First-principles data

D022 VNi₃ [I4/mmm], under biaxial strain of +1.5% in the (001) plane by PBEsol (remark: without LO-TO splitting) => highest Γ-point phonon frequency 265 cm^-1
tetragonal RbLiWO₄ [I-4], -3.6% [001] uniaxial strain, lateral dimensions fixed by LDA (remark: without LO-TO splitting) => highest Γ-point phonon frequency 960 cm^-1
cubic RbMgCl₃, +1% biaxial strain parallel to (110), zero out-of-plane strain by r2SCAN (remark: without LO-TO splitting) => highest Γ-point phonon frequency 256 cm^-1
trigonal MgHg₂Zn₃Te₆ [P3m1] by PET-OMAD-S+D3(BJ) (machine-learned potential) (remark: without LO-TO splitting) => highest Γ-point phonon frequency 286 cm^-1